Simulation summary

| Formula | Space group | Theory | net spin moment [μB per atom] |
|---|---|---|---|
| WCl4 | C2/m | r2SCAN | 0.00 |